Computed values

SevenNet-0 (machine-learned potential) predicts that the (110) facet of SrMoF6 in I4/m (13.0 Å thick film) has a surface energy of 0.29 J m-2.
DFT-PBEsol predicts that a neutral O vacancy (4-fold site) in Sc6ReO12 in R-3 (38-atom cell) (remark: doubtful) has a calculated largest spacing between adjacent energy levels near the Fermi level of 1.860 eV.
DFT (r2SCAN) gives a (10-10)-oriented slab of ScZr2Zn6 (approximately 13 Å in thickness, {11-20}-oriented in the parent hexagonal frame, lithium in place of the outermost zinc) a density of states N(E) averaged over approximately EF ± 0.2 eV of 0.938 states/eV per atom.
DFT (r2SCAN) gives a Ta substitutional on Sn (Ta_{Sn}) in stannite Cu2HgSnSe4 in I-42m (substituted fraction x = 1/4) an a of 5.879 Å, a c-axis length of 11.38 Å, a mean dopant-site bond length (CN = 4) of 2.441 Å and a volume change per atom of -0.480 %.